Computed values

We ran ωB97X-D3(BJ) on the gas-phase reaction Ru(C2H5)Cp(CO) + Si(OH)(NH2)3 → RuH(OSi(NH2)3)(C2H5)Cp(CO) (second reactant: a molecular model of a silanol on nitride; surface modeled: silicon nitride) and found that its Ru partial charge in the first reactant (Hirshfeld scheme) is 0.29 e, its d(H–O) of the reacting bond in the second reactant is 0.96 Å and its Mayer bond order in reactant 2 of the H–O bond involved in the reaction is 0.94.
When a pair of neutral Ir and Tl atoms in vacuum (lowest electronic state found, relative to the separated-atom limit) is calculated with scalar-relativistic ωB97M-V (remark: not checked against measurements; lacks spin-orbit coupling, which matters here), the two-body interaction energy at 2 Å separation is 2.221 eV, the two-body interaction energy at 2.2 Å separation is -0.747 eV and the two-body interaction energy at 2.4 Å separation is -1.929 eV.
We ran r2SCAN+rVV10 on one In atom on free-standing monolayer 1H-WSe2 with two neighbouring empty Se columns (remark: this method missed its lab check; the highest hop lies on one face, not in the crossing) and found that its saddle-point energy for passing through, measured from the free-atom limit is -1.57 eV, its relative energy of the pass-through transition state (zero: In atom in its bulk) is 1.08 eV and its relative energy of the pass-through transition state (zero: adatom on pristine sheet) is -0.74 eV.
When the reaction VO2(g) → VO(g) + O(g) is calculated with B2GP-PLYP-D3(BJ)//ωB97X-D3(BJ) (remark: not checked against measurements), the BDE(0 K) is 5.75 eV.
We ran harmonic transition-state theory on optB88-vdW//rev-vdW-DF2 on conversion of the ring species cyclo[CH2CH2CH2CH2CH2CH2CH2CH2]* to cyclo[CH2CH2CH2CH2CH2CH2CH2CH]* with release of H* onto Rh(211) (remark: the same calculation in rev-vdW-DF2 missed its lab check on barriers) and found that its log₁₀ of the forward rate constant kf (s⁻¹) at 200 °C is 8.2, its log₁₀ of the forward rate constant kf (s⁻¹) at 300 °C is 9.1, its log₁₀ of the forward rate constant kf (s⁻¹) at 400 °C is 9.7, its log10(k_rev/s⁻¹) at 300 °C, per site at unit coverages is 7.1 and its log10 of the probability of reaction per surface impingement from the gas at 300 °C is 0.0.
We ran ωB97M-V with measured sublimation enthalpies on the reaction RuH2(PF3)4(g) + 1/2 O2(g) → Ru(s) + 4 PF3(g) + H2O(g) (remark: this method missed its lab check) and found that its enthalpy of reaction at 298 K is -0.58 eV.
When loss of one H atom from adsorbed CH2CHCHCH2 to the surface, forming CH2CHCHCH* and H*, on Si-terminated TiSi2 (C54) (111) is calculated with r2SCAN+rVV10//rev-vdW-DF2 (remark: not checked against measurements; the surface itself rearranges), the energy change of the surface reaction, each species adsorbed on its own is 0.05 eV.
When OH⁻ formation from gaseous ZrF(OH) by electron-induced ion-pair dissociation, leaving ZrF⁺ is calculated with r2SCAN-D4//ωB97X-D3(BJ) (remark: not checked against measurements; a ground state's spin is unsure), the thermochemical threshold at 0 K is 10.59 eV.
We ran PBEsol on r2SCAN+rVV10 geometries on an orthorhombic (Pca2_1) Hf0.5Zr0.5O2(111) ferroelectric capacitor with Ru(0001) electrodes at zero bias (6 cation planes thick, ordered alloy, hcp Ru strained to fit the film, abrupt single-domain model, polarization counted from cubic fluorite, with Nb in place of all the outermost cations and 1/2 O added for each outermost cation at its top interface, at the bottom electrode) (remark: the same calculation in r2SCAN+rVV10 missed its lab check; includes any change in the interface's bonding) and found that its switching-induced shift of the electron injection barrier (P away from minus toward the electrode) is -0.10 eV.
We ran rev-vdW-DF2 on CH2CHCH2 adsorbed on Ni-terminated δ-Ni2Si(100) (axes b < a < c) (slab area 1.05 × 10⁻¹⁴ cm² per cell) (remark: not checked against measurements; the surface itself rearranges; a forced packing, past saturation) and found that its average formation energy per adsorbate with respect to CH4 and H2 gases, 8.6 adsorbates/nm² is 3.69 eV.
When an O vacancy with added 2 H near the interface of amorphous Al2O3 on amorphous InGaZnO4 (1.6 Å into the amorphous InGaZnO4 from interface 2) is calculated with HISS (remark: one site in one model; includes a wider rearrangement of the stack; a lower structure may be missing; not checked against measurements), the energy required to remove 2 H as free atoms, with the charge staying at +2 is 4.98 eV.
We ran LDA on r2SCAN+rVV10 geometries on a slab model of the orthorhombic Pbcn ZrO2 (010) surface (free-standing, 2 cation layers) (Miller indices referred to a 5.0 × 5.6 × 5.2 Å cell, clean surface) (remark: not checked against measurements) and found that its parent-crystal ΔE vs. bulk monoclinic (P21/c) is 198.1 meV per cation.
We ran DD-PBE0 on HSE06 geometries on a Si vacancy defect in zinc-blende Si0.5Ge0.5 (an ordered alloy, charge +1, spin 1/2, about C3v symmetry, nucleus: Ge with 3 Si at 2.40 to 2.42 Å, 3.78 Å from the atom with the most spin, mean of 3 alike) (remark: sensitive to the k-mesh) and found that its integrated spin magnetization in the atom's Voronoi volume is 0.043 electrons.
We ran HSE on an In vacancy defect adjacent to Si on the Ga site in CuAu-type In0.5Ga0.5As (alloy with ordered site occupancies, energetically preferred defect structure taken separately for each charge) (remark: it may have changed its form; not checked against measurements) and found that its formation energy at +2% (001) biaxial strain relative to the unstrained crystal, q = 0 is 324 meV.
When a single chromium adatom on a bare TiN(100) surface is calculated with RPBE (remark: the same calculation in r2SCAN+rVV10 missed its lab check on barriers; the program warned about an electronic state), the hopping diffusion barrier E_hop along the lowest-barrier direction is 0.345 eV.
When cubic SrHg [Pm-3m] (cell and coordinates from the r²SCAN meta-GGA) is calculated with r2SCAN with spin–orbit coupling + Boltzmann transport with a constant mean free path (remark: not checked against measurements), the orbital contribution to the transverse MR ratio (3-axis avg., B·λ = 100 T·nm) is 0.86 %, the orbital contribution to the transverse MR ratio (3-axis avg., B·λ = 1000 T·nm) is 29 %, the longitudinal Lorentz-force magnetoresistance Δρ/ρ0 (three-axis mean, B × mean free path = 100 T nm) is 0.18 % and the longitudinal Lorentz-force magnetoresistance Δρ/ρ0 (three-axis mean, B × mean free path = 1000 T nm) is 4.2 %.